Computed values

DFT-PBEsol run on PuCl3 (space group P63/m), (0001) surface, 6.2 Å film (remark: doubtful) finished: DOS within ~0.2 eV of EF = 2.331 states/eV per atom, spin polarization near the Fermi level = 100 %